Simulation summary

| formula | space group | system | theory | remark | result |
|---|---|---|---|---|---|
| B2 ruthenium aluminide | Pm-3m | aluminum-on-ruthenium antisite | RPBE | not checked against measurements | principal value of the isotropic elastic dipole tensor, P (positive = expansive) 4.0 eV |
| silicon-I | - | substitutional carbon atom, ground-state structure at each charge state q | HSE06 | - | one third of the trace of the isotropic elastic dipole tensor, Tr(P)/3, in the 0 charge state (positive if the defect expands the lattice) -15.7 eV |
| B1 magnesium oxide | - | germanium substitutional on magnesium, ground-state structure at each charge state q | r2SCAN | not checked against measurements | one third of the trace of the isotropic elastic dipole tensor, Tr(P)/3, in the 0 charge state (positive if the defect expands the lattice) 9.9 eV |
| 3C-silicon carbide | - | aluminum interstitial, lowest-energy structure on the migration pathway | HSE06 | not checked against measurements | isotropic elastic dipole in charge state +3 with the Fermi level at the VBM (positive for lattice expansion) 15.8 eV |
| diamond-cubic germanium | Fd-3m | gallium interstitial, lowest-energy structure on the migration pathway | HSE06 | the same calculation in r2SCAN missed its lab check | isotropic elastic dipole in charge state +1 with the Fermi level at the VBM (positive for lattice expansion) 10.1 eV |
| B2 nickel monoaluminide | - | antimony substitutional on aluminum | RPBE | not checked against measurements | principal value of the isotropic elastic dipole tensor, P (positive = expansive) 7.9 eV |